Calculated properties

1. gaseous Zn(NEt2)2, name: bis(diethylamido)zinc: binary-encounter-Bethe (BEB) theory on G0W0 levels//ωB97X-D3(BJ) (remark: not checked against measurements) electron energy at the ionization cross section maximum 76 eV
2. freestanding (100)-oriented Hf₀.₅Zr₀.₅O₂ thin film 6 cation layers thick, cut from the ferroelectric orthorhombic Pca2_1 phase, polar axis c, Hf and Zr in alternate planes, 1×2 cell, bare, doped with 1 Be for Hf and 1 O vacancy per 51 Å² cell, dopants in the middle layers: LDA on r²SCAN+rVV10 geometries (remark: not checked against measurements; the doped film is only metastable; includes a rearrangement of a face; its sign can depend on which middle layer the dopants took) ΔE_vac(doped) − ΔE_vac(undoped), both taken as the originally higher-E_vac face minus the originally lower one 0.56 eV
3. amorphous phase of In-Ga-Zn-O with 2:1:3 cation stoichiometry, O atom (bonded to 2 In and 2 Zn at 2.03 to 2.20 Å), defect-free, quenched sample 6: r²SCAN with semicore states (remark: such values missed their lab check; a learned potential made the glass) ¹⁷O quadrupole coupling constant (C_Q) 2.93 MHz
4. fluorinated wurtzite ZnO(10-10) with 11.9 F/nm², ligand transfer F* + BI3 → I* + BFI2, which hands I to a top Zn atom (originally bonded to 4 F and 1 O), 1.34 nm² cell: r²SCAN+rVV10 (remark: the surface is metastable, as it has a lower form) ZPE correction to Ea (from the adsorbed state) -0.01 eV, ZPE(TS) − ZPE(separated reactants) 0.02 eV, ΔZPE_ads (before reaction) 0.03 eV
5. amorphous phase of In-Ga-Zn-O with 10:1:1 cation stoichiometry, In atom (bonded to 5 O at 2.09 to 2.35 Å), defect-free, quenched sample 5: r²SCAN with semicore states (remark: such values missed their lab check, which had only other elements; a learned potential made the glass) QCC C_Q for In-115 -277 MHz
6. Ag substituted for Ti at the (113) twin boundary in TiSi₂ (C54 structure), 2.79 solute atoms per nm², with a the shortest axis and c the longest: LAK + Landauer transport (remark: the same calculation in r2SCAN missed its lab check on pure metals' clean boundaries; may not be converged) ΔRA relative to the clean boundary 0.28 fΩ m², specific resistance (resistance × area) 1.94 fΩ m², average probability of electron reflection 54.0 %, Landauer conductance per unit cross-sectional area 0.2780 ×10¹⁵ S/m²
7. F on O's site in amorphous In-Ga-Zn oxide (In:Ga:Zn = 1:2:1): HISS (remark: a learned potential made the glass; not checked against measurements; the sites that gave a value needn't be typical) standard deviation over sites of the Fermi level, counted upwards from the conduction band minimum, at which the ion takes two electrons and parts into a neutral O vacancy and a distant ion (charge +1) 0.26 eV
8. Rh(CH₂CHCH₂)(CO)₂* → Rh(CH₂CCH₂)(CO)₂* + H* step on RhSi(011) with Si termination, MnP prototype, axes b < a < c, and 20.2 Rh per nm² preadsorbed, 1.58 nm² cell: harmonic transition-state theory on rev-vdW-DF2 (remark: this method missed its lab check on clean surfaces' barriers; the surface itself rearranges; may be too fast, as any rise to the separated fragments isn't counted) log10 of the reactive sticking coefficient at 300 °C 0.0
9. initially clean Cu(111) with 4.6 Br atoms added per nm², recoil ejection of CuBr from the surface, kick along the outward normal to the group CuBr as a whole with ligands that it shared with its neighbours, which has 9 Cu-Cu and 2 Br-Cu bonds to the surface and whose Cu lies 2.02 Å below the highest atom, 0.66 nm² cell at 0 K: r²SCAN molecular dynamics (remark: this method missed its lab check on differences between elements' cohesive energies; the threshold for a recoil of one of its atoms alone could be quite different) min. recoil energy required for ejection 4.99 eV, recoil threshold energy normalised by the frozen-atom removal energy 1.03
10. reaction Mo(PF₃)₃* → Mo(PF₃)₂* + PF₃* on Mo/Si-terminated tetragonal MoSi₂(110): optB88-vdW//rev-vdW-DF2 (remark: this method puts whole depositions too far uphill; a ligand is bound by another atom than usual) reaction energy relative to isolated adsorbed species, without coadsorbate interactions 0.12 eV
11. gas-phase dissociative ionization e⁻ + PdH(hfac) → Pd(hfac)⁺ + H + 2 e⁻, hfac: hexafluoroacetylacetonato: r²SCAN-D4//ωB97X-D3(BJ) (remark: not checked against measurements) thermodynamic threshold energy at 0 K 10.68 eV
12. a rearranged form of amorphous Al2O3 with OH, after replacing 3.6 OH per nm² by Cl, 1.11 nm² cell: r²SCAN+rVV10 (remark: a rebuilt layer, which a real surface needn't reach; one patch of a glass that a learned potential made) mean interatomic distance, prior to modification, along the Al–O back bonds that stay intact, for surface Al binding 1 added Cl 1.821 angstrom, mean bond distance from surface Al carrying 1 added Cl to its back-bonded O neighbors, intact bonds, after modification 1.849 angstrom
13. F-terminated Ge(111) with one F per top-layer Ge atom, etch step (*Ge)2GeF2 + Br2(g) → (*Ge)GeBrF2 + *GeBr (Br2 breaking the Ge-Ge back bond; once the site has reacted with 1 F2), 1.25 nm² cell: RPBE//r²SCAN+rVV10 (remark: not checked against measurements; a ligand bridges two atoms, which the equation doesn't show; an adsorbed atom starts beneath the surface; other bonds change too) energy change from the separated reactants to the product -0.55 eV
14. gaseous ZnMe(iBu), name: isobutyl(methyl)zinc: binary-encounter-Bethe (BEB) theory on G0W0 levels//ωB97X-D3(BJ) (remark: not checked against measurements) Maxwell-averaged electron ionisation rate coefficient ⟨σv⟩ at Te = 2 eV 4.3e-16 m³/s, Maxwell-averaged electron ionisation rate coefficient ⟨σv⟩ at Te = 3 eV 3.6e-15 m³/s, Maxwell-averaged electron ionisation rate coefficient ⟨σv⟩ at Te = 5 eV 2.4e-14 m³/s, Maxwell-averaged electron ionisation rate coefficient ⟨σv⟩ at Te = 10 eV 1.2e-13 m³/s
15. reaction Ru(chd)(CO)3* → Ru(CO)3* + chd* on Ru(10-15) precovered with 5.9 CO per nm², 1.69 nm² cell, chd: 1,3-cyclohexadiene: harmonic transition-state theory on rev-vdW-DF2 (remark: this method missed its lab check on clean surfaces' barriers; the barrier may be far too high, as the path may not begin at the reactant's lowest pose; any barrier to entering the layer is left out; may be too fast, as any rise to the separated fragments isn't counted; DFT didn't follow the whole path) log10 of the unblocked reaction probability per gas-surface encounter at 300 °C (no blocking by the layer) 0.0
16. amorphous In-Ga oxide (In:Ga = 1:5), O atom (bonded to 1 In and 2 Ga; 3.66 Å from the defect) at interstitial H (charge -1; as a hydroxyl; nearest metals Ga at 2.2 Å, Ga at 2.4 Å, In at 2.7 Å, In at 3.0 Å and Ga at 3.2 Å): r²SCAN (remark: not checked against measurements; a learned potential made the glass; metals trap two of the electrons, and in HSE06 such forms are almost never as stable as charge +1; includes a lasting rearrangement of the glass; without the cell's charged background, about 0.2 eV higher per unit of positive charge; with the core hole its sign may differ) initial-state ΔBE(O 1s) vs. the O mean in the defect-free film -0.37 eV, initial-state O 1s core-level binding energy shift relative to the same atom in the defect-free structure -0.15 eV